r2SCAN gives Rb₂MoO₄ (rubidium molybdate) (Fddd, orthorhombic) a crystal density of 3.60 g/cc, an E_hull (compound itself excluded from the hull) of 12 meV atom⁻¹ and a cohesive energy E_c of 4.90 eV/atom. In the lab, Rb2MoO4 (I, monoclinic, C2/m) shows a density of 3.877 g/cm³ (X-ray powder diffraction).
r2SCAN predicts that LiBeH₃ (R3̄c, rhombohedral) has a crystal density of 1.01 g/cc, an E_hull (compound itself excluded from the hull) of 121 meV atom⁻¹ and a cohesive energy E_c of 2.63 eV/atom.
r2SCAN+U gives GdSc₂UO₆ (Pmc2₁, orthorhombic) a crystal density of 7.53 g/cc and an E_hull (compound itself excluded from the hull) of 24 meV atom⁻¹.
r2SCAN+U gives CsCoO₂ (Pna2₁, orthorhombic) a crystal density of 5.15 g/cc and an E_hull (compound itself excluded from the hull) of 24 meV atom⁻¹.
r2SCAN gives Hf₂Mo₃Re (P6₃/mmc, hexagonal) a crystal density of 12.97 g/cc, a cohesive energy E_c of 6.43 eV/atom and a total density of states (TDOS) at E_F of 0.49 per eV per atom.
r2SCAN+rVV10 predicts that Cs₂TiSiS₅ (P1̄, triclinic) has a crystal density of 2.88 g/cc, an E_hull (compound itself excluded from the hull) of 13 meV atom⁻¹ and a cohesive energy E_c of 4.36 eV/atom.
r2SCAN gives La₂CoCu₃Si₄ (P4₂/nnm, tetragonal) a crystal density of 6.29 g/cc, an E_hull (compound itself excluded from the hull) of 18 meV atom⁻¹, a cohesive energy E_c of 4.90 eV/atom and a total density of states (TDOS) at E_F of 0.37 per eV per atom.
r2SCAN+U gives Mn₂F₅ (P1̄, triclinic) a crystal density of 3.65 g/cc and an E_hull (compound itself excluded from the hull) of -5 meV atom⁻¹. In experiments on Mn2F5 (phase not stated), the density is 3.86 g/cm³ (powder, directly measured, not X-ray).
r2SCAN+rVV10 gives NbO₂I (Pnma, orthorhombic) a crystal density of 5.42 g/cc, an E_hull (compound itself excluded from the hull) of -20 meV atom⁻¹ and a cohesive energy E_c of 5.71 eV/atom.
r2SCAN gives TcI₃ (technetium triiodide) (Pmmn, orthorhombic) a crystal density of 5.37 g/cc, an E_hull (compound itself excluded from the hull) of 35 meV atom⁻¹ and a cohesive energy E_c of 2.69 eV/atom.
r2SCAN gives Pb2MgWO6 (Fm-3m) a crystal density of 9.42 g/cc, an E_hull (compound itself excluded from the hull) of 16 meV atom⁻¹ and a cohesive energy E_c of 5.32 eV/atom. In experiments on Pb2MgWO6 (C2221), the density is 9.19 g/cm³.
PBE+U predicts that BaNi₂PtO₆ (P312, trigonal) has a crystal density of 6.09 g/cc and a total density of states (TDOS) at E_F of 0.32 per eV per atom.